Computed values

Compound	Space group	Functional	Result
Cs2AgVSe4	Fddd	a fit to the RPA's screening (on r2SCAN's bands)	range-separation parameter μ 1.16 Å⁻¹
BiNb2S4	C2/m	r2SCAN+rVV10	crystallographic density Dx 5.67 g/cm³; decomposition energy ΔEd (compound minus competing phases) 8 meV per atom; cohesion energy 5.16 eV/atom; density of states at the Fermi level 0.48 per eV per atom